strained cells' stresses (r²SCAN+rVV10) predicts that ordered Sb$_2$Se$_{2.5}$S$_{0.5}$ [R3m, #160] (temperature: 600, bands: hse06, carriers: holes, doping: 19) has a longitudinal modulus C$_L$ as entered in AMSET of 65 GPa.
strained cells' stresses (r²SCAN) gives orthorhombic tin tungstate (temperature: 900, bands: hse06, carriers: electrons, doping: 19) a longitudinal modulus C$_L$ as entered in AMSET of 140 GPa.
strained cells' stresses (r²SCAN+rVV10) gives CaPbSnSe3 [P3m1] (temperature: 600, bands: hse06, carriers: electrons, doping: 19) a longitudinal modulus C$_L$ as entered in AMSET of 96 GPa.
strained cells' stresses (r²SCAN+U) predicts that scheelite-type PbWO4 [I41/a] (temperature: 900, bands: hse06, carriers: electrons, doping: 19) has a longitudinal modulus C$_L$ as entered in AMSET of 111 GPa.
strained cells' stresses (r²SCAN+rVV10) gives GaInK$_2$Sn$_4$ [Cc, #9] (temperature: 900, bands: hse06, carriers: electrons, doping: 19) a longitudinal modulus C$_L$ as entered in AMSET of 76 GPa.
strained cells' stresses (r²SCAN+rVV10) gives ordered ZnTe$_{0.8}$S$_{0.2}$ [Imm2, #44] a longitudinal modulus C$_L$ as entered in AMSET of 92 GPa.
strained cells' stresses (r²SCAN) predicts that molybdenum trioxide (MoO$_3$) [Pc, #7] (temperature: 900, bands: hse06, carriers: electrons, doping: 19) has a longitudinal modulus C$_L$ as entered in AMSET of 77 GPa.
strained cells' stresses (r²SCAN) gives AgSe [Pa$\bar{3}$, #205] (temperature: 300, bands: hse06, carriers: holes, doping: 19) a longitudinal modulus C$_L$ as entered in AMSET of 58 GPa.
strained cells' stresses (r²SCAN+rVV10) predicts that Ba2AuP [Cmcm] has a longitudinal modulus C$_L$ as entered in AMSET of 71 GPa.
strained cells' stresses (r²SCAN) predicts that MgZnAsI [P-3m1] (temperature: 900, bands: hse06, carriers: electrons, doping: 19) has a longitudinal modulus C$_L$ as entered in AMSET of 41 GPa.
strained cells' stresses (r²SCAN) predicts that half-Heusler ZrIrAs [F-43m] (temperature: 300, bands: hse06, carriers: holes, doping: 19) has a longitudinal modulus C$_L$ as entered in AMSET of 260 GPa.
DFT (r2SCAN) predicts that ordered Ga$_{1.5}$Al$_{0.5}$O$_3$ [R3, #146] (temperature: 300, carriers: electrons, doping: 19) has a longitudinal modulus C$_L$ as entered in AMSET of 392 GPa.
strained cells' stresses (r²SCAN) predicts that AuInSn$_2$Te$_8$Zn$_2$ [P$\bar{4}$, #81] (temperature: 600, bands: hse06, carriers: electrons, doping: 19) has a longitudinal modulus C$_L$ as entered in AMSET of 49 GPa.
strained cells' stresses (r²SCAN) gives ScGeAsTe4 [Pnma] (temperature: 900, bands: hse06, carriers: holes, doping: 19) a longitudinal modulus C$_L$ as entered in AMSET of 43 GPa.
strained cells' stresses (r²SCAN) predicts that As$_2$CuLi [Pna2$_1$, #33] (temperature: 900, bands: hse06, carriers: electrons, doping: 19) has a longitudinal modulus C$_L$ as entered in AMSET of 127 GPa.
strained cells' stresses (r²SCAN) gives Al$_2$Ba$_3$Sb$_4$ [C2/c, #15] (temperature: 900, bands: hse06, carriers: holes, doping: 19) a longitudinal modulus C$_L$ as entered in AMSET of 54 GPa.
strained cells' stresses (r²SCAN+rVV10) gives digallium pentatelluride (Ga$_2$Te$_5$) [P4/nnc, #126] (temperature: 600, bands: hse06, carriers: holes, doping: 19) a longitudinal modulus C$_L$ as entered in AMSET of 49 GPa.
strained cells' stresses (r²SCAN) predicts that BaHgSnP2 [Cc] (temperature: 600, bands: hse06, carriers: holes, doping: 19) has a longitudinal modulus C$_L$ as entered in AMSET of 88 GPa.
strained cells' stresses (r²SCAN+rVV10) gives NiAs-type magnesium polonide a longitudinal modulus C$_L$ as entered in AMSET of 72 GPa.
strained cells' stresses (r²SCAN) gives beryllium telluride (BeTe) [P6$_3$mc, #186] a longitudinal modulus C$_L$ as entered in AMSET of 116 GPa.
strained cells' stresses (r²SCAN+rVV10) gives AgAlHg$_2$Te$_4$ [I$\bar{4}$2m, #121] (temperature: 600, bands: hse06, carriers: electrons, doping: 19) a longitudinal modulus C$_L$ as entered in AMSET of 66 GPa.
strained cells' stresses (r²SCAN+rVV10) gives AsScTe$_3$ [C2/m, #12] (temperature: 600, bands: hse06, carriers: holes, doping: 19) a longitudinal modulus C$_L$ as entered in AMSET of 52 GPa.